{"formula": "Pd2Ge", "sg": "I4/mmm, tetragonal", "case": "neutral Pd-on-Ge antisite, 24-atom supercell", "xc": "r²SCAN", "average displacement of first-nearest-neighbor atoms away from the defect site [Å]": 0.106, "maximum host-atom displacement Δr_max [Å]": 0.191}
{"formula": "Na2Li2SrP2", "sg": "R-3m, rhombohedral", "xc": "GGA-PBEsol", "remark": "without LO-TO splitting", "maximum zone-center phonon frequency (no LO-TO splitting) [1/cm]": 384}